Simulation summary

formula & system & theory & remark & occupied KS level of H measured from the conduction-band minimum, q = -1 [eV] \\
\hline
amorphous indium aluminum oxide (In:Al = 2:1 in atomic ratio) with interstitial hydrogen & mean across sites & r2SCAN & a learned potential made the glass; probably too shallow; leaves out levels buried in the valence band, so may be too shallow & -1.29 \\